Simulation summary

According to GGA-PBEsol, AlGaS5 (I-4) has an isotropic shear modulus μ (Hill approximation) of 28.03 GPa, an isotropic Young's modulus in the Voigt–Reuss–Hill (VRH) scheme of 64.28 GPa, a single-crystal elastic constant C11 of 73.43 GPa, a single-crystal elastic constant C12 of -15.35 GPa and a single-crystal elastic constant C13 of 14.64 GPa.
At the MACE-MPA-0 (machine-learned potential) level, Ta8Ge3C (P422) shows an isotropic shear modulus μ (Hill approximation) of 92.46 GPa, an isotropic Young's modulus in the Voigt–Reuss–Hill (VRH) scheme of 243.6 GPa, a single-crystal elastic constant C11 of 384.7 GPa, a single-crystal elastic constant C12 of 183.8 GPa, a single-crystal elastic constant C13 of 171.1 GPa and a single-crystal elastic constant C33 of 242.7 GPa.